DFT results

amorphous ternary oxide containing gallium and zinc in a mole ratio of 1 to 5, 60 Zn atoms, defect-free, quenched sample 7 by HSE06 on r²SCAN geometries (remark: such values missed their lab check; a learned potential made the glass) -> average absolute nuclear quadrupole coupling constant C_Q of ⁶⁷Zn across all sites 22.5 MHz, mean absolute ⁶⁷Zn quadrupolar coupling constant C_Q over the 53 sites coordinated by 4 O atoms 21.5 MHz, mean absolute ⁶⁷Zn quadrupolar coupling constant C_Q over the 5 sites coordinated by 5 O atoms 21.5 MHz
3C-SiC(001)-2×1 with H on all other surface sites, reaction H(g) + SiH2Cl* → SiH2* + HCl(g) (abstraction by a radical) at a surface Si atom, a neighbouring Si bears H, 1.52 nm² cell by RPBE//r²SCAN+rVV10 (remark: r2SCAN+rVV10 missed its lab check on barriers) -> activation barrier relative to the adsorbed state 0.32 eV, TS energy vs. separated reactants 0.42 eV, ΔE‡_rev (adsorbed products) 0.55 eV, overall barrier height, largest energy difference between any state and a later, higher one, counting desorption 0.42 eV